Simulation summary

According to r2SCAN+rVV10, bis(ethylcyclopentadienyl)ruthenium adsorbed on a full inhibitor layer of octylphosphonic acid (bound by OctPO3H2 + OH* → PC8H18O3* + H2O; 0.7 per nm²) on methylated amorphous SiO2 with 2.8 Si-CH3/nm² and 1.4 OH/nm² (model of SiOCH) (slab cell with a surface area of 1.45 nm²) (remark: one patch of a glass that a learned potential made; the slab may have a lower form) has a shortest distance from the molecule's H to the surface's O of 2.28 angstrom, a vertical position of the precursor's Ru atom relative to the topmost non-hydrogen atom of the unperturbed layer, positive above of -0.3 angstrom and a q_Bader of the adsorbed molecule of 0.00 e.
At the r2SCAN+rVV10 level, tetrakis(dimethylamido)titanium adsorbed on a full inhibitor layer of acetic acid (bound by AcOH + OH* → C2H3O2* + H2O; 4.1 per nm²), less one molecule per cell, on a-TiO2 with a surface OH coverage of 4.1 per nm² (slab cell with a surface area of 1.46 nm²) (remark: one patch of a glass that a learned potential made) shows a shortest distance from the molecule's H to the surface's O of 2.42 angstrom, a vertical position of the precursor's Ti atom relative to the topmost non-hydrogen atom of the unperturbed layer, positive above of 1.9 angstrom and a q_Bader of the adsorbed molecule of 0.02 e.
At the r2SCAN+rVV10 level, H2 adsorbed on β-Si3N4(0001) with 6.0 OH and 6.0 NH per nm², carrying the product of O-H* + MoF6 → O-MoF5* + HF (1.50 nm² cell) (remark: the slab has a lower form) shows a shortest distance from the molecule's H to the surface's O of 2.75 angstrom and a q_Bader of the adsorbed molecule of 0.00 e.
At the r2SCAN+rVV10 level, H2 adsorbed on amorphous MoO3 with 4.1 OH per nm² (a model of molybdenum's native oxide), carrying the product of O-H* + MoO2Cl2 → O-MoO2Cl* + HCl (slab cell with a surface area of 1.46 nm²) (remark: one patch of a glass that a learned potential made; the precursor's own reaction is doubtful) shows a shortest distance from the molecule's H to the surface's O of 2.76 angstrom and a q_Bader of the adsorbed molecule of 0.00 e.
At the r2SCAN+rVV10 level, bis(cyclopentadienyl)dihydridomolybdenum adsorbed on a full inhibitor layer of (dimethylamino)trimethylsilane (bound by SiMe3(NMe2) + H* → SiC3H9* + C2H7N; 2.7 per nm²), less one molecule per cell, on a-Al2O3 with a surface OH coverage of 7.2 per nm² (slab cell with a surface area of 1.11 nm²) (remark: one patch of a glass that a learned potential made; the slab has a lower form) shows a shortest distance from the molecule's H to the surface's O of 2.04 angstrom, a vertical position of the precursor's Mo atom relative to the topmost non-hydrogen atom of the unperturbed layer, positive above of 0.1 angstrom and a q_Bader of the adsorbed molecule of 0.03 e.
According to r2SCAN+rVV10, tricarbonyl(trimethylenemethane)ruthenium adsorbed on a full inhibitor layer of aniline (bound by aniline + OH* → C6H6N* + H2O; 3.8 per nm²), less one molecule per cell, on disordered RuO2 on Ru(0001) with an OH density of 3.8 nm⁻² (ruthenium native-oxide model) (slab cell with a surface area of 1.57 nm²) (remark: one patch of a glass that a learned potential made) has a shortest distance from the molecule's H to the surface's O of 2.30 angstrom, a vertical position of the precursor's Ru atom relative to the topmost non-hydrogen atom of the unperturbed layer, positive above of -0.7 angstrom and a q_Bader of the adsorbed molecule of -0.02 e.
At the r2SCAN+rVV10 level, H2 adsorbed on a full inhibitor layer of benzaldehyde (bound by benzaldehyde → C7H5O* + ½ H2; 2.0 per nm²) on bare W(110) (1.48 nm² cell) shows a shortest distance from the molecule's H to the surface's O of 2.73 angstrom and a q_Bader of the adsorbed molecule of -0.01 e.
At the r2SCAN+rVV10 level, H2O adsorbed on a full inhibitor layer of acetylacetone (enol) (bound by Hacac + OH* → C5H7O2* + H2O; 2.8 per nm²) on Cu2O(100) slab with 5.6 bridge-bonded OH per nm² (native Cu oxide model) (slab cell with a surface area of 1.43 nm²) shows a shortest distance from the molecule's H to the surface's O of 1.72 angstrom, a shortest distance from the molecule's O to the surface's H of 1.89 angstrom and a q_Bader of the adsorbed molecule of -0.04 e.
According to r2SCAN+rVV10, tetrakis(dimethylamido)hafnium adsorbed on a full inhibitor layer of bis(dimethylamino)dimethylsilane (bound by SiMe2(NMe2)2 + 2 H* → SiC4H13N* + C2H7N; 2.0 per nm²) on amorphous WO3 with 4.1 OH per nm² (a model of tungsten's native oxide) (1.46 nm² cell) (remark: one patch of a glass that a learned potential made) has a shortest distance from the molecule's H to the surface's O of 2.44 angstrom, a vertical position of the precursor's Hf atom relative to the topmost non-hydrogen atom of the unperturbed layer, positive above of 2.8 angstrom and a q_Bader of the adsorbed molecule of 0.01 e.